formula, symmetry, case, functional, remark, adsorption energy of N by RPBE [eV]
ordered Ba1.5Sr0.5Ge, "Pmc2_1, no. 26", (010)-oriented surface, RPBE, -, -0.01
LaThGeSi3, Imm2, (001) surface, RPBE, -, -0.26
CoCeSi, "Pnma, no. 62", (101)-oriented surface, RPBE, -, -1.21
W2Ti2C3N, "P6_3/mmc, no. 194", (10-10)-oriented surface, RPBE, -, -0.59
Zn2Sr4O, "P4/nmm, no. 129", (001)-oriented surface, RPBE, -, -0.50
ScBi (scandium monobismuthide), "P6_3/mmc, no. 194", (10-10)-oriented surface, RPBE, -, 0.03
In3Pr7O2, "Cmmm, no. 65", (010)-oriented surface, RPBE, -, -0.16
GaZnCa2, "Pmc2_1, no. 26", (011)-oriented surface, RPBE, -, -0.79
W2Ti3C4N, "P6_3mc, no. 186", (10-10)-oriented surface, RPBE, -, -0.63
Zn8Ag3Ca3, "Immm, no. 71", (123)-oriented surface, RPBE, relaxed again to a volume 9% larger than its try's, -0.09
AlPd2La2, "Immm, no. 71", (011)-oriented surface, RPBE, -, -1.69
MoWTi2C4, "P6_3mc, no. 186", (10-10)-oriented surface, RPBE, -, -0.71
NiY3Te2, "C2/m, no. 12", -, RPBE, -, -1.75
Al12Ga4As15Te, "I-43m, no. 217", (110)-oriented surface, RPBE, -, -0.21
Tl2GdCa, "Amm2, no. 38", (001)-oriented surface, RPBE, -, -1.12
In3Cu2Sr3, "C2/m, no. 12", (100)-oriented surface, RPBE, -, -0.01
Al2PtOsLa2, "Pmc2_1, no. 26", (011)-oriented surface, RPBE, -, -0.96
ThY2CaC5, "P2/m, no. 10", (101)-oriented surface, RPBE, -, -1.14
Al5Ni29P5, "Pmmm, no. 47", (001)-oriented surface, RPBE, -, -0.47